Computed values

compound	case	method	isotropic ¹⁷O hyperfine coupling a [MHz]	axial ¹⁷O hyperfine coupling b (A∥ = a + 2b) [MHz]	quadrupole coupling eQVzz/h of ¹⁷O [MHz]	net spin on the atom (in its Voronoi cell) [electrons]
low quartz (silica)	iridium-for-silicon substitution, charge +2, spin 1/2, about C2 symmetry, nucleus: O with 1 Si at 1.74 Å and 1 Ir at 1.77 Å, 1.77 Å from the atom with the most spin, mean of 2 alike	DD-PBE0 on HSE06 geometries	-15.4	-25.3	-7.83	0.118